Calculated properties

AM05 run on rhombohedral V6Pt7 (R-3m) finished: electronic DOS in a window of about ±0.4 eV centered on the Fermi energy = 1.022 states/eV per atom, near-E_F spin polarization = 17.67 %, maximum spin magnetic moment on a single atom = 1.817 μ_B
r2SCAN run on La5ZnPb3 (P63/mcm), +1.6% biaxial strain in the (0001) plane finished: electronic DOS in a window of about ±0.4 eV centered on the Fermi energy = 1.019 states/eV per atom, energy relative to the unstrained structure = 5.534 meV atom⁻¹, average in-plane stress (σ_xx + σ_yy)/2 (tensile > 0) = 1.659 GPa